DFT results

Ti(CH3)2 adsorbed on C54-TiSi2(111) with Si termination was studied in rev-vdW-DF2, where its smallest bond length between Ti of the adsorbate and Si of the surface equals 2.58 Å, its d_min(Ti_ads-Ti_surf) equals 2.72 Å, its smallest bond length between C of the adsorbate and Si of the surface equals 1.99 Å, its length of the longest Ti-C bond within the adsorbed species equals 2.55 Å and its length of the longest C-H bond within the adsorbed species equals 1.11 Å.